| crystal | symmetry | system | method | remark | result | experiment |
|---|---|---|---|---|---|---|
| 4H-AlN | P63mc | temperature: 300 | DFT-r2SCAN | - | r2SCAN BTE lattice thermal conductivity along c at 300 K 207.27 W/mK | AlN (phase not stated): thermal conductivity 180 W/(m K) (ceramic, sintered with 8% Y2O3, yttrium aluminate second phase) |
| Cs2WO3(SeO3) | Pnma | - | DFT-HSE06 | - | calculated min. direct gap 4.89 eV; calculated band gap with SOC 4.74 eV; D_calc 5.20 g/cm³; ΔE vs. competing phases 7 meV per atom | - |
| orthorhombic CuO8Ta3 | No. 72 | temperature: 300 | DFT-r2SCAN | - | highest principal lattice thermal conductivity (LTC) at 300 K from an r2SCAN phonon BTE calculation 5.77 W/mK; isotopically pure average lattice thermal conductivity at 300 K (r2SCAN, BTE) 4.59 W/mK; four-phonon contribution to the total scattering rate of heat-carrying phonons at 300 K (BTE, r2SCAN) 8.7 %; mean free path above which phonons carry half of the heat at 300 K (Boltzmann transport, r²SCAN) 10.5 nm; lattice thermal conductivity along the a axis at 300 K from the Boltzmann transport equation with r2SCAN 5.77 W/mK; b-axis lattice thermal conductivity at 300 K from the Boltzmann transport equation with r2SCAN 4.41 W/mK | - |
| RbCa2Y3In2Te8 | C2/m | - | DFT-r2SCAN | - | bulk elastic modulus 35 GPa | - |
| orthorhombic O6RbSbTe | No. 74 | element: Rb | r2SCAN, harmonic | - | lowest Γ-point optical phonon frequency (r2SCAN, negative if imaginary) 53 cm^-1; ω_max(Γ) (r2SCAN, no LO-TO splitting) 855 cm^-1; lowest phonon frequency at cell-doubling wave vectors from r2SCAN (negative values denote imaginary modes) 15 cm^-1; r2SCAN imaginary soft-mode frequency (most negative value, 0 if none) 0 cm^-1; ω_max (r2SCAN) 877 cm^-1; mode-averaged phonon frequency ω_avg from the r2SCAN meta-GGA 368 cm^-1 | - |
| trigonal GaKP2Si4Sn | No. 156 | (10-11) surface | r2SCAN+rVV10 | - | surface energy γ 0.9 J m⁻² | - |
| alpha-terbium metaborate | - | - | r2SCAN, quasi-harmonic to first order | - | c-axis CTE at 300 K (r2SCAN) 12.8 ppm/°C | - |
| monoclinic S3SbSc | No. 11 | - | DFT-HSE06 | - | calculated energy band gap 1.3 eV | - |
| orthorhombic Ba3BiN4 | No. 71 | - | DFT-r2SCAN | - | rigidity modulus 13 GPa; tensile modulus 34 GPa | - |
| trigonal MgNiO3Zn | No. 156 | - | DFT-r2SCAN | - | formation energy -1.9 eV atom⁻¹ | - |
| trigonal C2Li2Pt | No. 164 | - | DFT-HSE06 | - | net spin moment 0.0 μB/atom | - |
| rhombohedral AlB2CrO6 | No. 148 | temperature: 300, grain: 20 | Boltzmann equation in r2SCAN | without scattering by spins | direction-averaged lattice contribution to the thermal conductivity at 300 K from Boltzmann transport theory at the r2SCAN level 40.71 W/mK; r2SCAN BTE phonon thermal conductivity κph in the direction of poorest heat conduction at 300 K 36.72 W/mK; lattice thermal conductivity anisotropy ratio κ_max/κ_min at 300 K (BTE, r2SCAN) 1.16; r²SCAN κl,avg at T = 300 K and grain size d = 20 nm 12.4 W/mK | - |
| CuCdBS3 | Cc | (010) surface | r2SCAN+rVV10 | - | VBM depth below vacuum 5.5 eV | - |
| rhombohedral PTe2Ti2 | No. 166 | - | optB86b-vdW | - | net spin moment 0.0 μB/atom | - |
| Sr(BrO3)2 | P21 | - | r2SCAN, of the electrons alone, at long wavelengths | - | Δn 0.149; refr. index 1.665 | - |
| NaLi3Ag2BiSb | P-4m2 | - | DFT-r2SCAN | - | net spin moment 0.0 μB/atom | - |
| tetragonal Al10Fe21Ta9 | No. 123 | - | r2SCAN+DMFT at 600 K with a fixed double counting, paramagnetic, with an assumed rate for phonons | sensitive to the assumed scattering | DMFT thermopower in the paramagnetic state at 600 K -81 μV/K | - |
| LaYSn2O7 | Imma | (010) surface | DFT-r2SCAN | - | VBM depth below vacuum 5.6 eV | - |
| BaCu2GeTe4 | Cc | no spin | r2SCAN+rVV10 | - | D_calc 5.84 g/cm³; cohesive energy 3.65 eV atom⁻¹; DOS at EF 0.013 per eV per atom | - |
| Cs2RuOs(CN)6 | Fm-3m | (410) surface | r2SCAN+rVV10 | may be polar | surface energy γ 0.9 J m⁻² | - |
| zinc blende ruthenium carbide | - | - | DFT-HSE06 | - | calculated min. direct gap 1.75 eV | - |
| cubic YB12 (yttrium dodecaboride) | No. 225 | (210) surface | DFT-r2SCAN | - | surface energy γ 3.1 J m⁻² | - |
| rhombohedral Al2GeMgO6 | No. 146 | - | r2SCAN+U | - | D_calc 4.55 g/cm³ | - |
| cubic IrPaSn | No. 216 | - | DFT-r2SCAN | - | net spin moment 0.0 μB/atom | - |
| chalcopyrite copper gallium sulfide | - | - | DFT-r2SCAN | - | rigidity modulus 39 GPa; tensile modulus 103 GPa | - |
| orthorhombic BaNbSe4Ta | No. 57 | temperature: 300, mass of: Ba, mass: 226.0 | Boltzmann equation in r2SCAN, with Ba's mass set to 226 | - | Tr(κph)/3 at T = 300 K from the phonon Boltzmann equation at the r2SCAN level, with one atomic species assigned a different mass 3.11 W/mK; largest eigenvalue of κ_lat (r2SCAN, phonon BTE, T = 300 K, one element's mass altered) 4.02 W/mK; lattice thermal conductivity along the least conductive direction at 300 K (BTE, r2SCAN, one element's atomic mass modified) 1.83 W/mK; r2SCAN-BTE phonon thermal conductivity anisotropy factor (highest/lowest direction) at 300 K after changing the atomic mass of one element 2.19; orientationally averaged lattice thermal conductivity κl at 300 K with monoisotopic elements and mass substitution on one species (Peierls–Boltzmann equation, r2SCAN) 3.18 W/mK; mean relative phonon linewidth at 300 K (BTE, r2SCAN, one element's mass changed) 0.79 % | - |
| Sc7Ti4N12 | P-1 | - | DFT-r2SCAN | - | bulk elastic modulus 213 GPa | - |
| orthorhombic AlInMgS4 | No. 74 | - | r2SCAN+rVV10 | - | ΔE vs. competing phases 31 meV per atom | - |
| WIrGa | F-43m | (331) surface | DFT-r2SCAN | - | surface energy γ 2.5 J m⁻² | - |
| Zr2Mo3Tc4Pb | P4/mmm | - | DFT-PBEsol | - | D_calc 10.45 g/cm³; DOS at EF 0.77 per eV per atom | - |
| Cu7Ag | Pmmm | (001) surface | DFT-r2SCAN | - | work function Φ 4.3 eV | - |
| Hf4Ru7As6 | P21/m | - | Meep, on r2SCAN | - | WGP extinction ratio at 365 nm 35.5 dB; wire-grid transmission for the passed polarisation at 365 nm 64 % | - |